Computed values

r2SCAN+rVV10 run on isolated slab with 8 metal-atom layers built from bulk ferroelectric Pca21 HfO2 in the (101) orientation, polarization along c, H2O adsorbed on both sides, 3 per side per 36 Å² surface cell (remark: not checked against measurements; it may have no barrier to the lower form; only metastable) finished: ⟨d_M–O⟩ for μ_3-O at the positive polar surface = 2.10 Å, mean QTAIM charge of O with 3 nearest-neighbour cations at the polarisation's positive face = -1.30 e, mean bond distance of OH with 1 neighboring cation at the surface with positive polarization charge = 2.10 Å, average net Bader charge of 1-fold cation-coordinated OH at the positive polar surface = -0.71 e, average bond length of OH coordinated to 2 cations on the positively polarized surface = 2.27 Å, average Bader charge q_B of OH bridging 2 cations on the positively polarised face = -0.70 e
r2SCAN+rVV10 run on isolated slab with 6 metal-atom layers built from bulk ferroelectric Pca21 ZrO2 in the (001) orientation, c-axis polarization, 27 Å² cell, 4 H2O added to each surface, 1 H⁺ relocated from the positively poled to the negatively poled surface (remark: not checked against measurements) finished: avg. O bond length (O CN = 3, negative polar face) = 2.12 Å, average net Bader charge of O with 3 cation neighbors at the P− surface = -1.33 e, mean M–(μ_1-OH) distance on the P− side = 2.17 Å, mean q_Bader of OH bound to 1 cation (P− surface) = -0.69 e, mean distance from OH to its 2 neighboring cations at the surface with negative polarization charge = 2.17 Å, mean Bader charge on OH bonded to 2 cations at the negative polar face = -0.69 e